Calculated properties

When a Ga atom (bonded to 5 O at 1.84 to 2.22 Å) in amorphous gallium-zinc oxide (5:1 Ga:Zn) (defect-free, quenched sample 1) is calculated with r2SCAN (remark: such values missed their lab check; a learned potential made the glass), the quadrupole interaction constant C_Q of the ⁷¹Ga nucleus is 25.7 MHz and the asymmetry ηQ of the quadrupole coupling tensor is 0.64. When a Ga atom (bonded to 4 O at 1.84 to 1.95 Å) in reduced-density amorphous InGaZnO4 (ρ = 4.75 g cm⁻³) (defect-free, quenched sample 5) is calculated with r2SCAN (remark: such values missed their lab check; a learned potential made the glass), the quadrupole interaction constant C_Q of the ⁷¹Ga nucleus is 35.4 MHz and the asymmetry ηQ of the quadrupole coupling tensor is 0.16. When a Ga atom (bonded to 4 O at 1.79 to 1.89 Å) in amorphous 2:1:2 indium-gallium-zinc oxide (defect-free, quenched sample 4) is calculated with r2SCAN (remark: such values missed their lab check; a learned potential made the glass), the quadrupole interaction constant C_Q of the ⁷¹Ga nucleus is 14.0 MHz and the asymmetry ηQ of the quadrupole coupling tensor is 0.78. When a Ga atom (bonded to 6 O; to 5 O without the defect; 2.44 Å from the defect) at interstitial H (charge -1; as a hydroxyl; nearest metals Ga at 2.3 Å, Ga at 2.4 Å, Ga at 2.5 Å, In at 2.5 Å and In at 2.8 Å) in amorphous 2:3:1 indium-gallium-zinc oxide is calculated with HSE06 on r2SCAN geometries (remark: such values missed their lab check; a learned potential made the glass; it may ionize in a larger cell; metals trap two of the electrons, and in HSE06 such forms are almost never as stable as charge +1), the quadrupole interaction constant C_Q of the ⁷¹Ga nucleus is 13.3 MHz. We ran LAK on r2SCAN geometries on a Ga atom (bonded to 4 O; 3.79 Å from the defect) at interstitial H (charge +1; as a hydroxyl; nearest metals In at 2.6 Å, In at 2.6 Å, In at 2.7 Å, In at 2.8 Å and Zn at 3.5 Å) in amorphous In-Ga-Zn oxide (In:Ga:Zn = 5:1:6) (remark: such values missed their lab check; a learned potential made the glass; includes a lasting rearrangement of the glass) and found that its quadrupole interaction constant C_Q of the ⁷¹Ga nucleus is 12.5 MHz. When a Ga atom (bonded to 4 O; to 5 O without the defect; 3.85 Å from the defect) at an O vacancy (charge 0; the missing O was bonded to 3 Ga; nearest metals Ga at 1.5 Å, Ga at 1.6 Å, Ga at 2.5 Å, Ga at 3.3 Å and Ga at 3.3 Å) in amorphous Ga2O3 is calculated with HSE06 on r2SCAN geometries (remark: such values missed their lab check; a learned potential made the glass), the quadrupole interaction constant C_Q of the ⁷¹Ga nucleus is 23.3 MHz. When a Ga atom (bonded to 4 O; 3.27 Å from the defect) at interstitial H (charge -1; as H on metal; nearest metals In at 1.7 Å, Ga at 2.5 Å, Ga at 2.6 Å, Ga at 3.3 Å and Ga at 3.3 Å) in amorphous In-Ga-Zn oxide (In:Ga:Zn = 2:2:1) is calculated with LAK on r2SCAN geometries (remark: such values missed their lab check; a learned potential made the glass; the structure isn't a minimum in HSE06; usually not the lowest form at this charge), the quadrupole interaction constant C_Q of the ⁷¹Ga nucleus is 12.6 MHz. We ran r2SCAN on a Ga atom (bonded to 4 O at 1.83 to 1.89 Å) (the lower in coupling of 2 such) in amorphous indium-gallium oxide (1:2 In:Ga) (defect-free, quenched sample 1) (remark: such values missed their lab check; a learned potential made the glass) and found that its quadrupole interaction constant C_Q of the ⁷¹Ga nucleus is 15.9 MHz and its asymmetry ηQ of the quadrupole coupling tensor is 0.46.